Calculated properties

Crystal & Symmetry & Theory & Theoretical band gap [eV] \\
\hline
ScSb$_{3}$Se$_{4}$Te$_{2}$ & R3m, No. 160 & PBE+D3(BJ) & 0.47 \\